Computed values

Calculations on a MgY$_{2}$(001) slab (space group Cmcm) (film thickness 8.1 Å) with PET-OMAD-S (machine-learned potential) yield a surface energy of 0.9 J/m2.
Calculations on the (100) surface of Hf2CN (space group P4/nmm) (8.0 Å film) with PET-OMAD-S (machine-learned potential) yield a surface energy of 3.3 J/m2.